Computed values

BaSrZrPbO6 (space group F-43m) by DFT (PBEsol) (remark: doubtful: the cell and its end members may not have kept one structure) => ΔE_mix vs. Fm-3m Ba2ZrPbO6 and Fm-3m Sr2ZrPbO6 2.635 meV atom⁻¹